DFT results

[RPA, on RPBE's structures] Pt (space group Fm-3m), (111) surface, sites: 1: S adsorption energy (RPA) = -1.91 eV
[DFT-r2SCAN] LiTl3O2 (space group P-1, no. 2): mean atomic volume = 20.4 Å^3/atom
[DFT-r2SCAN] Fe3Co2 (space group I4/mmm, no. 139), (107)-oriented surface: surface energy σ = 2.76 J/m^2
[DFT-r2SCAN] Ho2Ni2Bi (space group Cmmm, no. 65): formation enthalpy = -0.61 eV atom⁻¹
[r2SCAN+U+rVV10] tetragonal TiSnO3 (space group P4mm, no. 99): mean atomic volume = 12.9 Å^3/atom
[DFT-r2SCAN] Cu7S4 (space group Pnma), (112) surface: surface energy σ = 0.42 J/m^2
[DFT-PBEsol] ScZr5N4 (space group C2/m), (11-1) surface: workfunction = 2.98 eV
[DFT-r2SCAN] Er2Ru3Ge5 (space group Ibam): incompressibility = 152 GPa
[DFT-r2SCAN] TaNb8 (space group I4/mmm, no. 139), Yb in dilute solid solution: ytterbium heat of solution = 1.76 eV, enthalpy of solution of Yb at saturation = 1.76 eV, misfit volume of Yb = 6.8 Å3
[DFT-r2SCAN] spinel ZnIn2O4, neutral Zn monovacancy: vacancy-induced change in total magnetic moment = 2 μB
[a search for surface states (r2SCAN)] Cd5SeS4 (space group R3m, no. 160): calculated extent of unoccupied surface states into the band gap = 0.00 eV, calculated extent of occupied surface states into the band gap = 0.00 eV, calculated total extent of surface states into the band gap = 0.00 eV
[DFT-r2SCAN] A15 Mo3Ge: E_form of the lowest-energy stoichiometric antisite pair = 2.91 eV